{"formula": "BaSnBi2", "case": "thin film exposing the (001) face, ca. 9 Å thick, in the ordered crystal's own setting", "xc": "hybrid DFT (HSE06)", "density of states within about 0.2 eV of the Fermi level [states/eV per atom]": 0.433}
{"formula": "Sc3Pt2Ga3", "sg": "P-62m, No. 189", "case": "(10-10) slab, t_film = 6.1 Å", "xc": "hybrid DFT (HSE06)", "remark": "doubtful", "density of states within about 0.2 eV of the Fermi level [states/eV per atom]": 0.551}
{"formula": "Ta2Al3", "case": "thin film exposing the (100) face, approximately 9 Å thick, with Ge on the outermost Al sites", "xc": "DFT-PBEsol", "density of states within about 0.2 eV of the Fermi level [states/eV per atom]": 0.471}
{"formula": "WSi2C3", "sg": "Imm2, No. 44", "xc": "DFT (r2SCAN)", "density of states within about 0.2 eV of the Fermi level [states/eV per atom]": 0.373}